DFT results

formula, space group, method, result
Ta5SnB2, "I4/mcm, #140", r2SCAN, average Bader charge of Ta 0.84 e; average Bader charge of Sn -1.30 e; average Bader charge of B -1.45 e
Na2C3O2, "C2/c, #15", r2SCAN, average Bader charge of Na 0.89 e; average Bader charge of C 0.29 e; average Bader charge of O -1.32 e
Au13Ga2, "P-1, #2", r2SCAN, average Bader charge of Au -0.12 e; average Bader charge of Ga 0.81 e
HfNbCAs, "P-6m2, #187", r2SCAN, average Bader charge of Hf 1.83 e; average Bader charge of Nb 1.49 e; average Bader charge of C -2.03 e; average Bader charge of As -1.29 e
V2Ga5, "P4/mbm, #127", r2SCAN, average Bader charge of V 0.78 e; average Bader charge of Ga -0.31 e
Ag2InTe3, "Cc, #9", r²SCAN+rVV10, average Bader charge of Ag 0.13 e; average Bader charge of In 0.80 e; average Bader charge of Te -0.35 e
Ti2VPdN, "P4/mmm, #123", r2SCAN, average Bader charge of Ti 1.48 e; average Bader charge of V 1.00 e; average Bader charge of Pd -1.97 e; average Bader charge of N -1.98 e
Ba4PuN5, "I4, #79", r2SCAN, average Bader charge of Ba 1.35 e; average Bader charge of Pu 2.13 e; average Bader charge of N -1.51 e
Li2BiSbSe4, "P2/m, #10", r2SCAN, average Bader charge of Li 0.91 e; average Bader charge of Bi 1.18 e; average Bader charge of Sb 1.06 e; average Bader charge of Se -1.01 e
Cs4NaU3O12, Im-3m, r2SCAN, average Bader charge of Cs 0.86 e; average Bader charge of Na 0.91 e; average Bader charge of U 2.97 e; average Bader charge of O -1.10 e
V5NiRh4, "Pmmm, #47", r2SCAN, average Bader charge of V 1.01 e; average Bader charge of Ni -0.75 e; average Bader charge of Rh -1.08 e
Sc3Zr8, C2/m, r2SCAN, average Bader charge of Sc 1.15 e; average Bader charge of Zr -0.43 e
olivine-type Ca2SiSe4, -, r²SCAN+rVV10, average Bader charge of Ca 1.52 e; average Bader charge of Si 2.27 e; average Bader charge of Se -1.32 e
RbTl2VF6, "P21/c, #14", r²SCAN+U, average Bader charge of Rb 0.90 e; average Bader charge of Tl 0.87 e; average Bader charge of V 2.11 e; average Bader charge of F -0.79 e
La3Al2Si2, C2/m, r2SCAN, average Bader charge of La 1.24 e; average Bader charge of Al -0.24 e; average Bader charge of Si -1.62 e
Sc8Ru2Pt, Imm2, r2SCAN, average Bader charge of Sc 1.31 e; average Bader charge of Ru -3.53 e; average Bader charge of Pt -3.43 e
C6H11NO2, "P21/c, #14", r²SCAN+rVV10, average Bader charge of C 0.41 e; average Bader charge of H 0.12 e; average Bader charge of O -1.24 e; average Bader charge of N -1.33 e
InCr(BO3)2, "R-3, #148", r²SCAN+U, average Bader charge of In 2.06 e; average Bader charge of Cr 1.96 e; average Bader charge of B 2.42 e; average Bader charge of O -1.48 e
La2Pd4Ga3Al, "P-4m2, #115", r2SCAN, average Bader charge of La 1.59 e; average Bader charge of Pd -1.23 e; average Bader charge of Ga 0.13 e; average Bader charge of Al 1.33 e
Ti4Cu3Au, "P4mm, #99", r2SCAN, average Bader charge of Ti 0.80 e; average Bader charge of Cu -0.62 e; average Bader charge of Au -1.35 e
Zr2PdZn, "P4/mmm, #123", r2SCAN, average Bader charge of Zr 1.29 e; average Bader charge of Pd -1.63 e; average Bader charge of Zn -0.94 e
Sr2AgGaN, "P21/m, #11", r2SCAN, average Bader charge of Sr 1.39 e; average Bader charge of Ag -1.12 e; average Bader charge of Ga 0.17 e; average Bader charge of N -1.82 e
rhombohedral Bi2Te3, "R-3m, #166", r²SCAN+rVV10, average Bader charge of Bi 0.78 e; average Bader charge of Te -0.52 e
Ra2CrTaO6, "Fm-3m, #225", r²SCAN+U, average Bader charge of Ra 1.62 e; average Bader charge of Cr 1.90 e; average Bader charge of Ta 2.93 e; average Bader charge of O -1.34 e
GaTaO4, "Pna21, #33", r2SCAN, average Bader charge of Ga 2.05 e; average Bader charge of Ta 3.05 e; average Bader charge of O -1.28 e
Cs4UGe8O20, "P21/c, #14", r²SCAN+U, average Bader charge of Cs 0.90 e; average Bader charge of U 2.71 e; average Bader charge of Ge 2.48 e; average Bader charge of O -1.31 e
LiHo3Ge2O8F2, "C2/c, #15", r2SCAN, average Bader charge of Li 0.91 e; average Bader charge of Ho 2.28 e; average Bader charge of Ge 2.42 e; average Bader charge of O -1.37 e; average Bader charge of F -0.82 e
BaCaAsI, "R3m, #160", r²SCAN+rVV10, average Bader charge of Ba 1.32 e; average Bader charge of Ca 1.46 e; average Bader charge of As -1.94 e; average Bader charge of I -0.84 e
Mg4Au5Ge, "P4/mmm, #123", r2SCAN, average Bader charge of Mg 1.62 e; average Bader charge of Au -1.36 e; average Bader charge of Ge 0.28 e
CuHgSCl, "Pbam, #55", r²SCAN+rVV10, average Bader charge of Cu 0.58 e; average Bader charge of Hg 0.62 e; average Bader charge of S -0.55 e; average Bader charge of Cl -0.65 e
K2NiF4-type K2FeF4, -, r²SCAN+U, average Bader charge of K 0.89 e; average Bader charge of Fe 1.57 e; average Bader charge of F -0.84 e
ZrZn2Si, "P4/mmm, #123", r2SCAN, average Bader charge of Zr 1.32 e; average Bader charge of Zn -0.21 e; average Bader charge of Si -0.89 e